Calculated properties

With r2SCAN molecular dynamics, we obtain for one impact of a neutral 50 eV Ar atom on single free layer of graphene (incident along the normal, on a line that passes 0.76 Å from C at the top and 0.86 Å from C at the top, slab at 0 K, depths below the host's highest atom, negative above it) (remark: one trajectory, not a mean) an E_k(slab) after 29.4 fs of 19.08 eV, an E_k(slab) after 43.2 fs of 14.91 eV, an E_k(slab) after 73.1 fs of 13.72 eV, an E_k(slab) after 101.5 fs of 15.01 eV, an E_k(slab) after 133.1 fs of 15.48 eV and an E_k(slab) after 153.3 fs of 16.94 eV. With HISS, we obtain for an O vacancy near the interface of amorphous HfO2 on amorphous SiO2 (2.9 Å into the amorphous HfO2 from interface 2, total charge +1, reaction: H in the O vacancy → the vacancy + H on a nearby anion) (remark: one path at one site in one model; the products have a lower arrangement; not checked against measurements) an activation energy of the reverse reaction of 0.16 eV and a reaction energy ΔE_r (E_FS − E_IS) of 3.34 eV. Calculations on an O vacancy with one H 3.7 Å away (charge 0; as H on metal; the missing O was bonded to 1 In and 2 Ga; the metals nearest to the vacant site are In at 1.7 Å, Ga at 1.8 Å, In at 2.7 Å, Ga at 2.8 Å and Ga at 3.2 Å) in amorphous 1:2:1 indium-gallium-zinc oxide with LAK on r2SCAN geometries (remark: not checked against measurements; a learned potential made the glass; it may ionize in a larger cell; this form is never the stable one in HSE06) yield a standard deviation of the full EPR spectrum due to In, Ga and H hyperfine splittings of 226.7 mT, a root-mean-square width of the entire electron spin resonance spectrum arising from indium, gallium and hydrogen hyperfine interactions (neglecting the nucleus that broadens it most) of 42.0 mT and a spin delocalization (participation ratio, fraction of the ~170-atom cell) of 0.056. With hybrid DFT (HSE06), we obtain for the tetragonal (P42/nmc) phase of Hf0.25Zr0.75O2 doped with Ga on 6.25% of cation sites, with 1.56% of the O sites vacant for charge compensation (stress-free, one quasi-random Zr23Hf7Ga2O63 cell) (remark: the same calculation in r2SCAN+rVV10 missed its lab check) a direction-averaged clamped-strain static permittivity of 54.3, a lowest principal low-frequency permittivity at constant strain, electronic plus ionic of 19.0, an intermediate principal component of the static permittivity tensor (clamped) of 56.3 and a highest principal static k value at fixed strain of 87.7. With RPBE, we obtain for diffusion of the pair of substitutional Ti and a vacancy on Si sites along the coincidence interface of tetragonal MoSi2(110) with Ti-terminated TiN(111) (matched at 4:9 surface cells, rotated by 0.1°, TiN strained by 0.9% and 0.6%) (remark: the same calculation in r2SCAN missed its lab check; an idealized interface) an energy of the defect at the boundary minus that of the same defect in bulk MoSi2 of -0.77 eV. Calculations on Cl atom transfer from adsorbed SiCl2N(CH3)2 to the Si-terminated Mo5Si3(110) surface, leaving SiClN(CH3)2* with rev-vdW-DF2 yield a length of the breaking Si-Cl bond in the transition state of 2.65 Å, an imaginary frequency of the transition state (magnitude, rigid slab) of 117 cm⁻¹, a net Bader charge on the adsorbate in the activated complex of -0.50 e and a ZPVE correction to the forward barrier height of -0.03 eV. Calculations on an ordered monolayer of the phosphonic acid C12H24F3O3P (R-PO(OH)2 → RPO3H* + ½ H2, R = 12,12,12-trifluorododecyl) on bare Ir(111) surface with r2SCAN+rVV10 on rev-vdW-DF2 geometries (remark: not checked against measurements; a thicker slab probably binds a little more strongly; a small difference, which magnifies errors) yield a reaction energy per additional molecule as coverage goes from 3.14 to 3.93 nm⁻² (negative if favourable) of -2.7 eV and a reaction energy per additional molecule as coverage goes from 3.93 to 4.49 nm⁻² (negative if favourable) of -2.3 eV. With HISS, we obtain for a silicon monovacancy near the interface of Si4O5N2 with the (001) face of silicon (3.3 Å into the Si from interface 2, at a site bonded to 4 Si) (remark: one site in one model; includes a wider rearrangement of the stack; the carrier is trapped on other atoms nearby; its rebonding leaves an atom further out short of a bond; not converged with the cell's size; a broken-symmetry spin state; the same calculation in HSE06 missed its lab check) a Hubbard U of the defect level, U_eff, with q = +1 as the middle charge state of 0.59 eV, a Hubbard U of the defect level, U_eff, with q = 0 as the middle charge state of 0.99 eV and a Hubbard U of the defect level, U_eff, with q = -1 as the middle charge state of 0.14 eV.